Simulation summary

We ran HSE06 on a germanium vacancy paired with interstitial hydrogen in alpha-quartz GeO2 (P3_121) (charge 0, spin 1/2, about C1 symmetry, nucleus: Ge with 4 O at 1.73 to 1.78 Å, 1.78 Å from the atom with the most spin) and found that its e²qQ/h of ⁷³Ge is -9.39 MHz, its asymmetry of the EFG tensor is 0.05, its net spin within the atom's Voronoi cell is -0.007 electrons, its s-orbital spin population in the atom's PAW sphere is -0.007 electrons, its integrated p spin density inside the atomic PAW sphere is -0.014 electrons and its integrated d spin density inside the atomic PAW sphere is 0.007 electrons.